Simulation summary

| Compound | Space group | Case | Method | Remark | Result |
|---|---|---|---|---|---|
| Ru(0001) with one fcc-bound H atom per top-layer Ru atom | - | surface Ru atom (bonded to 2 H and 9 Ru, and to O of the adsorbate; level with the adsorbate-free surface's top heavy atom; one of 3 alike) beside reacted butanal (turned into C4H9O (with H from the slab, on Ru)), adsorption density 0.99 nm⁻² | r²SCAN on r²SCAN+rVV10 geometries | other products may be lower | ground-state Bader charge of Ru 0.29 e; Q_Bader of Ru (final state, incl. core-hole charge) -0.03 e |
| Ru adatom on free-standing 1L 1H-MoS2 with one top-face S atom exchanged for O | - | adatom binding site reached from the lower side | r²SCAN+rVV10 | - | net Bader charge of Ru 0.43 e; Hirshfeld atomic spin moment, Ru 1.28 μB; total magnetic moment 2 μB; nearest-neighbour Ru–S distance 2.24 Å; nearest-neighbour Ru–Mo distance 2.69 Å |
| bare RuAl(110) | - | surface Ru atom (bonded to 6 Al and 4 Ru, and to Hf and I of the adsorbate; 0.1 Å above the adsorbate-free surface's top heavy atom; one of 2 alike) beside intact adsorbed HfI4, coverage 1.00 per nm² | r²SCAN on r²SCAN+rVV10 geometries | partly dissociated, with a bond stretched by over 18% | ground-state Bader charge of Ru -1.75 e; Q_Bader of Ru (final state, incl. core-hole charge) -1.59 e |
| MoC (molybdenum monocarbide) | P-6m2, hexagonal | Ru atom occupying a Mo lattice site (Ru(Mo)) | r2SCAN meta-GGA | - | Ru Bader charge 0.58 e; magnetic moment on the Ru atom 0.0 μB; defect relaxation volume -1.5 Å^3; shortest Ru-C interatomic distance 2.18 Å; shortest Ru-Mo interatomic distance 2.81 Å |
| Mo2C (dimolybdenum carbide) | Pbcn, orthorhombic | diffusion of interstitial Ru, a < c < b | r2SCAN meta-GGA | - | Bader charge on Ru in the most stable configuration -0.38 e; m_Ru, lowest-energy state 0.0 μB; ground-state relaxation volume 16.0 Å^3; shortest Ru–Mo interatomic distance in the most stable configuration 2.24 Å; shortest Ru–C interatomic distance in the most stable configuration 2.26 Å |
| one Ru atom on suspended single-layer 1H-WSe2 with a pair of neighbouring V_Se in the upper face | - | landing site when arriving from above | r²SCAN+rVV10 | - | net Bader charge of Ru -0.06 e; Hirshfeld atomic spin moment, Ru 1.76 μB; total magnetic moment 2 μB; nearest-neighbour Ru–W distance 2.49 Å; nearest-neighbour Ru–Se distance 2.77 Å |
| Ru interstitial in a-Al3O3N | - | net charge -1, mean of per-cell minimum-energy sites | r2SCAN meta-GGA | a learned potential made the glass | net Bader charge of Ru -0.83 e; total magnetic moment 1 μB |
| hydroxylated α-Al2O3(0001), with 15.3 bridging OH per nm² | - | Ru atom (in C8H10O2Ru; bonded to 6 C, and to O of the surface) of the adsorbed product of the step Ru(dmbd)(CO)3 → Ru(dmbd)(CO)2* + CO (dmbd = 2,3-dimethylbutadiene), coverage 0.73 per nm² | r²SCAN on r²SCAN+rVV10 geometries | the product may have lower forms | ground-state Bader charge of Ru 0.79 e; Q_Bader of Ru (final state, incl. core-hole charge) 0.46 e; ΔN_Bader of the adsorbate (core-hole state minus ground state, overestimates charge transfer) 0.14 |
| N3Ta4 | I4/mmm, tetragonal | Ru atom occupying a N lattice site (Ru(N)), chemically ordered alloy, energetically preferred inequivalent site | r2SCAN meta-GGA | - | Ru Bader charge -1.66 e; magnetic moment on the Ru atom 0.0 μB; defect relaxation volume 15.3 Å^3; shortest Ru-Ta interatomic distance 2.37 Å |
| an extra Ru atom in amorphous InGaZnO4 | - | charge +4, mean over cells | r2SCAN meta-GGA | a learned potential made the glass | atoms-in-molecules charge of Ru at the migration TS 1.67 e; total magnetisation at the diffusion saddle point 2 μB; minimum Ru–neighbour separation at the saddle point of the migration path 1.81 Å; saddle-point strain energy of the amorphous network during migration 9.51 eV |
| Ru substituting for W in amorphous W36Si14N50 | - | average over sites | r2SCAN meta-GGA | a learned potential made the glass | net Bader charge of Ru 0.06 e; QTAIM atomic volume of Ru 16.1 Å^3; magnetic moment on Ru 0.0 μB; separation of the ruthenium atom from its closest neighbor 2.10 Å |
| single Ru atom on free-standing graphene with an O-doped divacancy (4 rim C atoms replaced by O) | - | where the atom settles on the sheet | r²SCAN+rVV10 | - | net Bader charge of Ru 0.87 e; Hirshfeld atomic spin moment, Ru 1.02 μB; total magnetic moment 2 μB; nearest-neighbour Ru–C distance 1.93 Å; nearest-neighbour Ru–O distance 1.95 Å |
| Ru interstitial in a-Zr2Al2O7 | - | 0 charge state, average over supercells | r2SCAN meta-GGA | a learned potential made the glass | Q_Bader(Ru) at the initial minimum of the migration path 0.26 e; net spin moment at the initial site of the migration path 0 μB; d_min(Ru–X), X = any atom, migration initial state 2.05 Å; E_strain of the glass (initial state of migration) 1.56 eV |
| NbB2 (niobium diboride) | P6/mmm, hexagonal | Ru atom occupying a Nb lattice site (Ru(Nb)) | r2SCAN meta-GGA | - | Ru Bader charge 0.07 e; magnetic moment on the Ru atom 0.0 μB; defect relaxation volume 0.5 Å^3; shortest Ru-B interatomic distance 2.17 Å |
| 4H-silicon carbide | - | interstitial Ru atom (Ru(i)), 4H polytype, charge +2, atom: Ru with 6 Si at 2.16 to 2.65 Å and 6 C at 2.19 to 2.22 Å, part of the defect | r2SCAN meta-GGA | - | ground-state Bader charge of Ru -0.02 e |
| Ta (tantalum) | Im-3m, cubic | Ru diffusing by the vacancy mechanism, on the Ta sublattice, in a pair with one Ta vacancy | r2SCAN meta-GGA | - | q_Bader(Ru) at the transition state -1.16 e; Ru magnetic moment at the saddle point 0.0 μB; relaxation volume ΔV_rel at the transition state -11.5 Å^3; shortest Ru-Ta interatomic distance at the saddle point 2.71 Å |
| bare TiN(100) | - | Ru atom (in C5H5Ru; bonded to 5 C, and to N of the surface) of the adsorbed product of the step RuCp2 → Ru(C5H5)* + C5H5*, coverage 0.86 per nm² | r²SCAN on r²SCAN+rVV10 geometries | the product may have lower forms | ground-state Bader charge of Ru -0.08 e; Q_Bader of Ru (final state, incl. core-hole charge) -0.32 e; ΔN_Bader of the adsorbate (core-hole state minus ground state, overestimates charge transfer) 1.13 |
| an extra Ru atom in amorphous La2Si2O7 | - | charge 0, mean over cells | r2SCAN meta-GGA | a learned potential made the glass | Q_Bader(Ru) at the initial minimum of the migration path 0.20 e; net spin moment at the initial site of the migration path 1 μB; d_min(Ru–X), X = any atom, migration initial state 2.02 Å; E_strain of the glass (initial state of migration) 0.84 eV |
| Ru adatom on free-standing 1L 1H-MoTe2 with one top-face Te atom exchanged for O | - | adatom binding site reached from the lower side | r²SCAN+rVV10 | - | net Bader charge of Ru -0.10 e; Hirshfeld atomic spin moment, Ru 1.29 μB; total magnetic moment 2 μB; nearest-neighbour Ru–Te distance 2.49 Å; nearest-neighbour Ru–Mo distance 2.82 Å |
| W2C (ditungsten carbide) | P-31m, trigonal | Ru atom occupying a C lattice site (Ru(C)), most favorable crystallographically distinct site | r2SCAN meta-GGA | - | Ru Bader charge -0.87 e; magnetic moment on the Ru atom 0.0 μB; defect relaxation volume 13.4 Å^3; shortest Ru-W interatomic distance 2.30 Å |
| TiTaN2 | I41/amd | Ru migration by the vacancy mechanism, an ordered alloy, on N's site, paired with a vacancy of N | r2SCAN meta-GGA | - | q_Bader(Ru) at the transition state -1.20 e; Ru magnetic moment at the saddle point 0.0 μB; relaxation volume ΔV_rel at the transition state 16.7 Å^3; shortest Ru-N interatomic distance at the saddle point 2.02 Å; shortest Ru-Ti interatomic distance at the saddle point 2.27 Å; shortest Ru-Ta interatomic distance at the saddle point 2.39 Å |
| an extra Ru atom in fluorosilicate glass (SiOF) with 7% F | - | charge 0, mean over cells | r2SCAN meta-GGA | the glass is a bond-switching model | Q_Bader(Ru) at the initial minimum of the migration path 0.21 e; net spin moment at the initial site of the migration path 2 μB; d_min(Ru–X), X = any atom, migration initial state 1.93 Å; E_strain of the glass (initial state of migration) 5.91 eV |
| Ru interstitial in a-Ta75Si25 | - | relaxed from the largest voids, site-averaged | r2SCAN meta-GGA | a learned potential made the glass | net atomic charge of Ru at its resting site from Bader analysis -1.41 e; V_Bader(Ru) at the energy minimum 18.2 Å^3; magnetic moment on Ru at its relaxed site 0.0 μB; minimum interatomic distance to Ru at its resting site 2.36 Å |
| Ru interstitial in a-MgSiO3 | - | net charge -1, mean of per-cell minimum-energy sites | r2SCAN meta-GGA | a learned potential made the glass | net Bader charge of Ru -0.27 e; total magnetic moment 1 μB |